DFT results

With r²SCAN, we obtain for LuCo3B2 (P6/mmm) a real dielectric function ε1(633 nm) of -2.1 and an ε″(633 nm) of 20.